With r2SCAN, we obtain for ZnAl2TiN4 (Pmn21) a high-frequency relative permittivity of 5.60, a lowest optical phonon frequency at Γ of 142 cm⁻¹, a highest zone-centre vibrational frequency including the LO shift of 873 cm⁻¹ and an average frequency ω_avg of the polar lattice vibrations of 497 cm⁻¹.

Calculations on V3N (P21) with r2SCAN yield a K_0 of 243 GPa.

Calculations on Ta₂HfAs (Cmcm, no. 63) with r2SCAN yield a density of 14.15 g cm⁻³, a decomposition energy (negative if stable) of 26 meV atom⁻¹, a crystal binding energy relative to isolated atoms of 6.85 eV per atom and a density of states at the Fermi energy of 0.41 per eV per atom.

Calculations on stannite SnBeCu₂S₄ with HSE06 yield a theoretical minimum direct energy gap of 1.16 eV.